Simulation summary

crystal, symmetry, system, expt., method, remark, formation energy [eV per atom]
B27 TiSi, -, -, formation enthalpy -39.2 kcal/mol (298 K), r2SCAN+rVV10, -, -0.8
PtPdCo2SiGe3, Pm, -, -, MACE-MPA-0 (machine-learned potential), -, -0.4
Sb1 Sc1 Se1 Te2, R3m, -, -, PET-OMat-S (machine-learned potential), doubtful: it includes the strain energy of another functional's geometry, -0.7
Al3 Ga1 Li4 O8, C2, -, -, PBEsol, -, -2.6
Ba1 O6 Te2, Cmcm, -, -, r²SCAN, -, -1.7
Bi1 Sb3 Sn2 Te8, Cm, "2D sheet, 1L", -, rev-vdW-DF2, -, -0.1
Ag2 Ge1 Mg1 S4, Ama2, -, -, PET-MAD-S 1.6+D3(BJ) (machine-learned potential), -, -0.7
As2 Ba1 Cr2, I4/mmm, -, -, r²SCAN, not the ground state; doubtful: it includes the strain energy of another functional's geometry, -0.6